InPd$_4$Mg$_3$ (I4/mmm)
functional: r²SCAN
interband ε$_2$ at 0.5 eV: 39
interband ε$_2$ at 0.75 eV: 11
interband ε$_2$ at 1 eV: 5.2
interband ε$_2$ at 1.25 eV: 3.5
interband ε$_2$ at 1.5 eV: 2.9
interband ε$_2$ at 2 eV: 5.2

Ba$_4$NTe$_2$ (I4/mmm)
functional: r2SCAN+rVV10
interband ε$_2$ at 0.5 eV: 18
interband ε$_2$ at 0.75 eV: 5.1
interband ε$_2$ at 1 eV: 1.7
interband ε$_2$ at 1.25 eV: 1.1
interband ε$_2$ at 1.5 eV: 1.5
interband ε$_2$ at 2 eV: 0.99